Simulation summary

At the r²SCAN level, magnesium mercury telluride (MgHgTe2) [I-42d] (at 2 GPa) (remark: without LO-TO splitting) shows a top optical phonon of 275 cm-1. At the HSE06 level, LiAgCdSiSe3Te [P1] (remark: without LO-TO splitting) shows a top optical phonon of 423 cm-1. At the MACE-MPA-0 (machine-learned potential) level, indium gallium aluminum antimonide (InGa4AlSb6) [P3m1] (remark: without LO-TO splitting) shows a top optical phonon of 281 cm-1. At the PET-OMat-S (machine-learned potential) level, Zn3SSeTe [Imm2] (remark: without LO-TO splitting) shows a top optical phonon of 265 cm-1. According to MACE-MPA-0 (machine-learned potential), tin germanide (Sn5Ge3) [P1] (remark: without LO-TO splitting) has a top optical phonon of 196 cm-1. At the r²SCAN level, trirutile-type MgTa2O6 (-1.6% axial strain in the [110] direction) (remark: without LO-TO splitting) shows a top optical phonon of 904 cm-1. According to BEEF-vdW, magnesium mercury zinc selenide (MgHgZn2Se4) [P3m1] (remark: without LO-TO splitting) has a top optical phonon of 293 cm-1. According to EAM (force field), the Al-Pd compound AlPd3 [Pm-3m] (remark: without LO-TO splitting) has a top optical phonon of 277 cm-1.